Task: estimate the r2SCAN+rVV10 result for La2NbReN6 (Pc, no. 7).
Answer: energy of formation -1.2 eV per atom